DFT results

compound; space group; functional; remark; mixing enthalpy with respect to Cmcm Rb2AgSb and Cmcm K2AgSb [meV/atom]
AgKRbSb; Ama2; r²SCAN+D4; doubtful: it includes the strain energy of another functional's geometry; 5.633